Crystal	Symmetry	Case	Method	Average distance between the defect S atom and 2 neighboring Zr atoms [Å]
monoclinic ZrO2	P2_1/c	point defect S_O, charge 0, at a 3-fold site of O, C1 symmetry	HSE06 at r²SCAN's lattice	2.399